Calculated properties

With hybrid DFT (HSE06), we obtain for Ca substituting for Y neighboring Zr substituting for Y in cubic Y2O3 (charge +1, spin 1/2, on the Y site with 6 O at a mean 2.28 Å and the Y site with 6 O at a mean 2.28 Å, about C1 symmetry, nucleus: Y with 6 O at 2.17 to 2.54 Å, 2.54 Å from the atom with the most spin) (remark: the isotropic part lacks core polarization) an isotropic part of the ⁸⁹Y hyperfine tensor of 8.65 MHz and an anisotropic ⁸⁹Y hyperfine parameter b (A∥ = a + 2b) of -2.03 MHz.